First-principles data

Q: What does ωB97X-D3(BJ) give for the transition state for the protolysis reaction MoF5 + (CH3)2NNH2 → Mo(CH3N(CH3)NH)F4 + HF in the gas phase (along the doublet reaction coordinate)?
A: The r_Mo–F (breaking bond) is 2.21 Å, the Mayer bond index of the breaking Mo···F bond is 0.40, the r_H–N (breaking bond) is 1.33 Å, the Mayer bond index of the breaking H···N bond is 0.36, the length of the forming Mo–N bond is 2.09 Å and the Mayer bond order between the bond-forming Mo and N atoms is 1.20.

Task: estimate the ωB97X-D3(BJ) result for the transition state of the gas-phase ligand exchange MoF5 + Al(N(CH3)2)3 → Mo(N(CH3)2)F4 + Al(N(CH3)2)2F (multiplicity 2, step 2 of 2).
Answer: Mo-F internuclear distance for the bond broken in going from reactants to products 2.25 Å, Mo-F MBO (bond broken on reaction) 0.33, Al-N internuclear distance for the bond broken in going from reactants to products 1.99 Å, Al-N MBO (bond broken on reaction) 0.52, Mo-N bond distance (bond that forms during the reaction) 2.06 Å and Mo-N Mayer bond order (bond formed by the reaction) 0.80